Calculated properties

Within r²SCAN+rVV10, the (101) surface of TmNiSn (Pnma) (no spin) is found to have a surface formation energy of 1.45 J/m².
Zr$_{5}$N$_{6}$(11$\bar{1}$) (C2/m) was studied in LDA, where its surface formation energy equals 2.05 J/m².
Within r²SCAN+rVV10, BaCuAs$_{2}$(131) (Cmcm) is found to have a surface formation energy of 0.68 J/m².
Within r2SCAN, Sc$_{7}$As$_{2}$Te$_{2}$(011) (Imm2) is found to have a surface formation energy of 0.95 J/m².
MgSiO$_{3}$(021) (Pbca) was studied in r2SCAN, where its surface formation energy equals 1.11 J/m².
Mg$_{2}$In$_{2}$Te$_{5}$(30$\bar{2}$) (C2) was studied in r²SCAN+rVV10, where its surface formation energy equals 0.47 J/m².
The (001) facet of Bi$_{4}$Cu$_{4}$W$_{7}$O$_{29}$(SeO$_{3}$) (P1) was studied in r2SCAN, where its surface formation energy equals 0.54 J/m².
Within r2SCAN, D03 Fe$_{3}$Ge(331) (remark: perhaps lowered by a distortion) is found to have a surface formation energy of 1.67 J/m².
Within r2SCAN, the (24-1) surface of Ba3Si2As4 (C2/c) is found to have a surface formation energy of 0.45 J/m².
Within r2SCAN, Ag$_{3}$SnTe$_{4}$(103) (I$\bar{4}$2m) (remark: perhaps lowered by a distortion) is found to have a surface formation energy of 0.31 J/m².
Within r2SCAN, α-CuInSe$_{2}$(101) is found to have a surface formation energy of 0.44 J/m².
Within r²SCAN+rVV10, the (011) surface of Ho2TeSe2 (Immm) is found to have a surface formation energy of 0.49 J/m².